Task: estimate the r2SCAN+rVV10 result for triclinic TlAg2HfCl8 (space group P-1, No. 2).
Answer: distance between the nearest hafnium and chlorine atoms 2.45 Å, distance between the nearest silver and chlorine atoms 2.60 Å and distance between the nearest thallium and chlorine atoms 2.67 Å

Task: estimate the DFT (r2SCAN) result for hexagonal Zr5GaBi3 (space group P6_3/mcm, No. 193).
Answer: distance between the nearest zirconium and gallium atoms 2.76 Å, minimum Zr–Zr interatomic distance 2.97 Å and distance between the nearest zirconium and bismuth atoms 3.04 Å

Q: What does DFT (r2SCAN) give for tetragonal LaPd2BiSb (space group P4/nmm, No. 129)?
A: The distance between the nearest palladium and antimony atoms is 2.57 Å, the distance between the nearest palladium and bismuth atoms is 2.81 Å and the distance between the nearest lanthanum and palladium atoms is 3.40 Å.

Task: estimate the r2SCAN+rVV10 result for monoclinic Fr5RbH6 (space group C2/m, No. 12).
Answer: distance between the nearest rubidium and hydrogen atoms 3.03 Å and distance between the nearest francium and hydrogen atoms 3.16 Å

Q: What does r2SCAN+U give for Pu(NO2)3 (space group R3m)?
A: The distance between the nearest nitrogen and oxygen atoms is 1.24 Å and the distance between the nearest plutonium and oxygen atoms is 2.48 Å.

Task: estimate the DFT (r2SCAN) result for orthorhombic HfPt2Zn (space group Pmmn, No. 59).
Answer: distance between the nearest hafnium and platinum atoms 2.73 Å and distance between the nearest platinum and zinc atoms 2.73 Å

Q: What does DFT (r2SCAN) give for tetragonal YGaGe (space group I4_1md, No. 109)?
A: The distance between the nearest gallium and germanium atoms is 2.37 Å and the distance between the nearest yttrium and gallium atoms is 3.16 Å.

Q: What does DFT (r2SCAN) give for BaBi2F11 (space group Ibam)?
A: The distance between the nearest bismuth and fluorine atoms is 2.06 Å and the distance between the nearest barium and fluorine atoms is 2.65 Å.

Q: What does DFT (r2SCAN) give for orthorhombic Ta2VPt3 (space group Pmma, No. 51)?
A: The distance between the nearest tantalum and platinum atoms is 2.78 Å and the distance between the nearest vanadium and platinum atoms is 2.78 Å.

Q: What does r2SCAN+rVV10 give for rhombohedral Tl2BaSe2 (space group R-3m, No. 166)?
A: The distance between the nearest thallium and selenium atoms is 3.08 Å and the distance between the nearest barium and selenium atoms is 3.26 Å.

Q: What does DFT (r2SCAN) give for hexagonal Mg4RhIrGe2 (space group P-6m2, No. 187)?
A: The distance between the nearest iridium and germanium atoms is 2.47 Å, the distance between the nearest rhodium and germanium atoms is 2.47 Å and the minimum Mg–Mg interatomic distance is 2.86 Å.

Q: What does r2SCAN+rVV10 give for Ba2PdBr6 (space group P21/c)?
A: The distance between the nearest palladium and bromine atoms is 2.46 Å and the distance between the nearest barium and bromine atoms is 3.23 Å.

Task: estimate the r2SCAN+rVV10 result for orthorhombic BaSr2As4 (space group Fdd2, No. 43).
Answer: minimum As–As interatomic distance 2.45 Å, distance between the nearest strontium and arsenic atoms 3.16 Å and distance between the nearest barium and arsenic atoms 3.27 Å

Task: estimate the DFT (r2SCAN) result for monoclinic BaCaPdO3 (space group C2/m, No. 12).
Answer: distance between the nearest palladium and oxygen atoms 2.00 Å, distance between the nearest calcium and oxygen atoms 2.38 Å and distance between the nearest barium and oxygen atoms 2.52 Å

Task: estimate the DFT (r2SCAN) result for hexagonal CrRuAs (space group P-62m, No. 189).
Answer: distance between the nearest ruthenium and arsenic atoms 2.43 Å and distance between the nearest chromium and arsenic atoms 2.60 Å

Q: What does r2SCAN+rVV10 give for Tl2CuSnBr5 (space group Cmc21)?
A: The distance between the nearest copper and bromine atoms is 2.44 Å, the distance between the nearest tin and bromine atoms is 2.75 Å and the distance between the nearest thallium and bromine atoms is 3.18 Å.